[DFT (r2SCAN)] Fe2BiNbO6 (R3, No. 146) (remark: doubtful: it includes the strain energy of another functional's geometry): heat of formation = -1.8 eV/atom
[DFT (r2SCAN)] Y2Fe2Ga (Immm, No. 71), constrained to the Y2Ru2Ga lattice: ⟨dNN⟩ = 2.689 angstrom, ⟨d⟩ from the Fe site to its 10 NNs = 2.880 angstrom
[DD-PBE0] Al2SSe2 (Imm2, No. 44), constrained to the Ga2SSe2 lattice: calculated minimum vertical band gap = 3.634 eV
[DFT (PBEsol)] InB2P3 (P3m1, No. 156) (remark: without LO-TO splitting): top zone-centre optical mode = 817 1/cm